We ran HSE06 hybrid DFT on Zn incorporated on the Ga sublattice in wurtzite gallium mononitride (charge 0, spin 1/2, about Cs symmetry, nucleus: Ga with 4 N at 1.93 to 1.96 Å, 4.62 Å from the atom with the most spin, mean of 2 alike) (remark: the isotropic part lacks core polarization) and found that its A_iso(⁶⁹Ga) is -19.4 MHz and its ⁶⁹Ga anisotropic hyperfine parameter b (A∥ = a + 2b) is 1.20 MHz.